First-principles data

Within BKS (force field), beta-cristobalite SiO2 in I-42d (-0.8% biaxial strain in the (001) plane) is found to have a strain-induced change in total energy of 0.274 meV atom⁻¹ and an average in-plane stress (tensile positive) of -0.224 GPa.